DFT results

| Compound | Theory | Interlayer binding energy [meV Å⁻²] | Separation between the two sheets [Å] | Interface dipole [eV] |
|---|---|---|---|---|
| PbI₂/SnSe₂ vdW heterojunction | r²SCAN+rVV10 | 10.1 | 3.58 | -0.0792 |
| GaSe on BiClTe | r²SCAN+rVV10 | 11.5 | 3.69 | -0.0184 |